When LuCuS2 [P2/m] is calculated with r2SCAN, the crystallographic density D_x is 6.42 g/cm^3, the energy above the convex hull of competing phases is 6 meV atom⁻¹ and the atomisation energy per atom is 5.07 eV per atom.
When HgIn2(P2S6)2 [P2] is calculated with r2SCAN+rVV10, the crystallographic density D_x is 3.62 g/cm^3, the energy above the convex hull of competing phases is 6 meV atom⁻¹ and the atomisation energy per atom is 3.44 eV per atom.
We ran r2SCAN+U+rVV10 on SrO2 [I4/mmm, no. 139] and found that its crystallographic density D_x is 4.83 g/cm^3. As measured, it has a density of 4.71 g/cm³ (tetragonal, X-ray density).
We ran r2SCAN on La2ZnO4 [I4/mmm] and found that its crystallographic density D_x is 6.60 g/cm^3, its energy above the convex hull of competing phases is 69 meV atom⁻¹ and its atomisation energy per atom is 5.99 eV per atom.